{"compound": "Ta₄AlC₃(0001)/Ba₃P₂O₈(0001) stack", "method": "r2SCAN+rVV10", "remark": "this method failed a lab check: work of separation", "separation work [J/m2]": 0.38}
{"compound": "WTeSe on PtSe2", "method": "HSE06 with r2SCAN's spin-orbit shift", "calculated bandgap of PtSe₂ [eV]": 1.741, "calculated bandgap of WTeSe [eV]": 1.493}